Relaxed structures from a DFT study of Al(N(CH3)2)2(CH3O) adsorbed on Al-terminated D023-ZrAl3(110)

They can include metastable forms and reference structures, such as a clean host or a free molecule. Learned potentials proposed many of the starting structures, and made any amorphous part.

A slab (Al67C5H15N2OZr18), relaxed in rev-vdW-DF2 with the first 48 atoms held:
108
Lattice="12.1265 0 0 -0.2084 12.1247 0 0 0 27.5" pbc="T T F"
Al 6.063 0 6
Al 0.993 1.01 6
Al 8.05 2.021 6
Al 2.979 3.031 6
Al 10.036 4.042 6
Al 4.966 5.052 6
Al -0.104 6.062 6
Al 6.952 7.073 6
Al 1.882 8.083 6
Al 8.938 9.094 6
Al 3.869 10.104 6
Al 10.925 11.114 6
Al 3.529 0.505 7.417
Zr 10.662 1.439 7.417
Zr 5.437 2.602 7.417
Al 0.444 3.537 7.417
Al 7.502 4.546 7.417
Zr 2.508 5.481 7.417
Zr 9.41 6.644 7.417
Al 4.416 7.579 7.417
Al 11.474 8.588 7.417
Zr 6.481 9.523 7.417
Zr 1.256 10.685 7.417
Al 8.389 11.62 7.417
Al 6.063 0 8.834
Al 0.993 1.01 8.834
Al 8.05 2.021 8.834
Al 2.979 3.031 8.834
Al 10.036 4.042 8.834
Al 4.966 5.052 8.834
Al -0.104 6.062 8.834
Al 6.952 7.073 8.834
Al 1.882 8.083 8.834
Al 8.938 9.094 8.834
Al 3.869 10.104 8.834
Al 10.925 11.114 8.834
Zr 3.451 0.581 10.25
Al 10.584 1.516 10.25
Al 5.515 2.525 10.25
Zr 0.522 3.46 10.25
Zr 7.423 4.623 10.25
Al 2.43 5.558 10.25
Al 9.488 6.567 10.25
Zr 4.495 7.502 10.25
Zr 11.396 8.665 10.25
Al 6.403 9.599 10.25
Al 1.334 10.608 10.25
Zr 8.467 11.543 10.25
Al 6.06 0 11.573
Al 8.057 2.023 11.584
Al 10.034 4.033 11.584
Al 12.019 6.057 11.555
Al 1.883 8.08 11.586
Al 3.873 10.1 11.634
Al 1 1.016 11.695
Al 2.97 3.021 11.71
Al 4.979 5.077 11.725
Al 6.925 7.066 11.731
Al 8.934 9.1 11.711
Al 10.906 11.093 11.729
Zr 5.458 2.613 13.037
Zr 2.489 5.482 13.039
Zr 9.403 6.623 13.041
Zr 1.275 10.665 13.022
Zr 10.678 1.414 13.082
Zr 6.465 9.552 13.076
Al 3.512 0.56 13.287
Al 0.507 3.464 13.376
Al 7.428 4.619 13.426
Al 4.409 7.598 13.443
Al 11.389 8.654 13.357
Al 8.507 11.527 13.524
Al 6.108 0.036 14.206
Al 8.06 2.022 14.236
Al 10.025 4.014 14.233
Al 11.982 5.994 14.173
Al 1.794 7.97 14.295
Al 3.861 10.246 14.446
Al 1.043 1.027 14.459
Al 2.98 3.017 14.517
Al 4.955 5.088 14.549
Al 8.926 9.056 14.516
Al 6.908 7.071 14.554
Al 11.04 11.101 14.758
Al 1.404 10.207 15.824
O 1.482 8.375 16.117
H 3.263 0.521 16.33
N 3.258 10.528 16.438
N 11.835 10.734 16.69
H 11.032 8.769 16.803
H 3.842 8.532 16.912
H 4.633 12.086 16.948
H 0.533 0.622 17.037
C 3.546 11.881 16.952
H 2.239 6.723 17.13
H 0.459 6.901 17.177
C 1.415 7.45 17.209
C 3.942 9.549 17.312
C 11.091 9.681 17.413
H 5.021 9.784 17.359
C 11.878 11.946 17.535
H 10.06 10.018 17.625
H 11.07 0.209 17.724
H 3.186 11.986 17.993
H 1.491 7.989 18.165
H 3.54 9.576 18.341
H 11.575 9.438 18.377
H 0.233 11.732 18.507

A slab (Al67C5H15N2OZr18), relaxed in rev-vdW-DF2 with the first 48 atoms held:
108
Lattice="12.1265 0 0 -0.2084 12.1247 0 0 0 27.5" pbc="T T F"
Al 6.063 0 6
Al 0.993 1.01 6
Al 8.05 2.021 6
Al 2.979 3.031 6
Al 10.036 4.042 6
Al 4.966 5.052 6
Al -0.104 6.062 6
Al 6.952 7.073 6
Al 1.882 8.083 6
Al 8.938 9.094 6
Al 3.869 10.104 6
Al 10.925 11.114 6
Al 3.529 0.505 7.417
Zr 10.662 1.439 7.417
Zr 5.437 2.602 7.417
Al 0.444 3.537 7.417
Al 7.502 4.546 7.417
Zr 2.508 5.481 7.417
Zr 9.41 6.644 7.417
Al 4.416 7.579 7.417
Al 11.474 8.588 7.417
Zr 6.481 9.523 7.417
Zr 1.256 10.685 7.417
Al 8.389 11.62 7.417
Al 6.063 0 8.834
Al 0.993 1.01 8.834
Al 8.05 2.021 8.834
Al 2.979 3.031 8.834
Al 10.036 4.042 8.834
Al 4.966 5.052 8.834
Al -0.104 6.062 8.834
Al 6.952 7.073 8.834
Al 1.882 8.083 8.834
Al 8.938 9.094 8.834
Al 3.869 10.104 8.834
Al 10.925 11.114 8.834
Zr 3.451 0.581 10.25
Al 10.584 1.516 10.25
Al 5.515 2.525 10.25
Zr 0.522 3.46 10.25
Zr 7.423 4.623 10.25
Al 2.43 5.558 10.25
Al 9.488 6.567 10.25
Zr 4.495 7.502 10.25
Zr 11.396 8.665 10.25
Al 6.403 9.599 10.25
Al 1.334 10.608 10.25
Zr 8.467 11.543 10.25
Al 3.869 10.101 11.539
Al 6.063 0.005 11.581
Al 8.058 2.021 11.59
Al 10.034 4.03 11.586
Al -0.097 6.063 11.575
Al 1.886 8.085 11.646
Al 1.009 1.037 11.726
Al 2.977 3.042 11.707
Al 4.975 5.079 11.731
Al 6.928 7.051 11.724
Al 8.931 9.086 11.68
Al 10.912 11.106 11.701
Zr 5.466 2.608 13.037
Zr 9.414 6.61 13.033
Zr 6.449 9.534 13.035
Zr 1.261 10.692 13.027
Zr 10.687 1.425 13.097
Zr 2.489 5.506 13.073
Al 3.464 0.613 13.313
Al 11.421 8.628 13.327
Al 7.439 4.611 13.413
Al 4.427 7.554 13.439
Al 8.439 11.551 13.412
Al 0.541 3.437 13.514
Al 3.867 10.171 14.142
Al 6.065 0.016 14.222
Al 8.067 2.021 14.242
Al 10.046 4.024 14.24
Al 12.014 6.039 14.207
Al 8.896 9.041 14.429
Al 3.027 3.057 14.506
Al 6.924 7.062 14.545
Al 1.834 8.124 14.464
Al 4.98 5.085 14.553
Al 10.854 11.092 14.551
Al 1.1 0.95 14.717
Al 1.022 10.52 15.856
H 3.697 0.005 16.274
O 11.345 10.559 16.309
N 1.638 8.756 16.473
N 1.605 0.181 16.624
H 11.814 7.941 16.702
H 3.683 9.335 16.673
C 3.004 0.411 17.028
H 3.218 1.491 17.133
H 3.325 7.681 17.224
C 0.658 7.936 17.218
C 2.931 8.712 17.188
H 11.801 0.709 17.348
H 1.007 6.89 17.282
H 9.93 9.441 17.348
C 10.5 10.38 17.448
H 9.788 11.219 17.522
C 0.724 0.759 17.662
H 0.98 1.823 17.816
H 3.007 12.05 18
H 0.52 8.316 18.247
H 2.825 9.085 18.223
H 11.104 10.338 18.366
H 0.841 0.24 18.632

A slab (Al67C5H15N2OZr18), relaxed in rev-vdW-DF2 with the first 48 atoms held:
108
Lattice="12.1265 0 0 -0.2084 12.1247 0 0 0 27.5" pbc="T T F"
Al 6.063 0 6
Al 0.993 1.01 6
Al 8.05 2.021 6
Al 2.979 3.031 6
Al 10.036 4.042 6
Al 4.966 5.052 6
Al -0.104 6.062 6
Al 6.952 7.073 6
Al 1.882 8.083 6
Al 8.938 9.094 6
Al 3.869 10.104 6
Al 10.925 11.114 6
Al 3.529 0.505 7.417
Zr 10.662 1.439 7.417
Zr 5.437 2.602 7.417
Al 0.444 3.537 7.417
Al 7.502 4.546 7.417
Zr 2.508 5.481 7.417
Zr 9.41 6.644 7.417
Al 4.416 7.579 7.417
Al 11.474 8.588 7.417
Zr 6.481 9.523 7.417
Zr 1.256 10.685 7.417
Al 8.389 11.62 7.417
Al 6.063 0 8.834
Al 0.993 1.01 8.834
Al 8.05 2.021 8.834
Al 2.979 3.031 8.834
Al 10.036 4.042 8.834
Al 4.966 5.052 8.834
Al -0.104 6.062 8.834
Al 6.952 7.073 8.834
Al 1.882 8.083 8.834
Al 8.938 9.094 8.834
Al 3.869 10.104 8.834
Al 10.925 11.114 8.834
Zr 3.451 0.581 10.25
Al 10.584 1.516 10.25
Al 5.515 2.525 10.25
Zr 0.522 3.46 10.25
Zr 7.423 4.623 10.25
Al 2.43 5.558 10.25
Al 9.488 6.567 10.25
Zr 4.495 7.502 10.25
Zr 11.396 8.665 10.25
Al 6.403 9.599 10.25
Al 1.334 10.608 10.25
Zr 8.467 11.543 10.25
Al 1.885 8.083 11.539
Al 8.061 2.023 11.586
Al 10.036 4.033 11.59
Al 12.018 6.062 11.581
Al 3.867 10.1 11.646
Al 5.854 12.118 11.575
Al 1.001 1.023 11.701
Al 2.987 3.039 11.681
Al 4.988 5.077 11.725
Al 6.925 7.063 11.731
Al 8.928 9.096 11.708
Al 10.899 11.098 11.726
Zr 5.471 2.598 13.033
Zr 2.497 5.512 13.035
Zr 9.405 6.614 13.037
Zr 1.249 10.68 13.027
Zr 10.677 1.414 13.097
Zr 6.456 9.542 13.073
Al 3.488 0.557 13.326
Al 11.365 8.651 13.313
Al 0.514 3.487 13.412
Al 7.436 4.608 13.412
Al 4.442 7.569 13.439
Al 8.492 11.524 13.515
Al 1.815 8.084 14.142
Al 6.087 0.008 14.206
Al 8.067 2.011 14.24
Al 10.036 4.024 14.242
Al 12.006 6.059 14.222
Al 3.032 3.074 14.429
Al 4.976 5.08 14.545
Al 8.915 9.045 14.507
Al 3.827 10.151 14.463
Al 1.014 1.081 14.552
Al 6.92 7.058 14.554
Al 10.989 11.007 14.72
Al 1.419 10.921 15.857
O 1.556 0.599 16.309
H 11.98 8.424 16.273
N 3.195 10.338 16.472
N 11.768 10.513 16.627
H 4.179 0.18 16.699
H 2.65 8.284 16.68
C 11.563 9.108 17.028
H 10.488 8.875 17.133
H 4.301 8.67 17.222
C 3.263 9.047 17.19
C 3.998 11.334 17.214
H 2.638 2.044 17.346
H 5.052 11.008 17.274
H 11.415 0.306 17.357
C 1.716 1.447 17.448
H 0.858 2.135 17.526
C 11.176 11.38 17.668
H 10.118 11.103 17.824
H -0.073 8.904 17.999
H 2.894 9.15 18.227
H 3.62 11.464 18.245
H 1.778 0.842 18.364
H 11.7 11.271 18.636
